First-principles data

At the r2SCAN-L level, Ni substituting for Cr in NaCaCrH6 (F-43m) (1 in 4) (remark: doubtful: the moment doesn't fit the electron count, so bands are partly filled on this k-mesh) shows a net spin magnetic moment per cell of 9.333 μB and a largest atomic spin magnetic moment of 2.768 μB.